Computed values

According to GGA-PBE, monoclinic ZrO2 [P21/c] (+3.6% shear strain between [010] and [001]) has an average nearest-neighbor distance ⟨dNN⟩ of 2.089 Å, a shortest Zr–neighbor distance in the first coordination shell of 2.053 Å and a maximum first-shell Zr–neighbour separation r_max of 2.362 Å.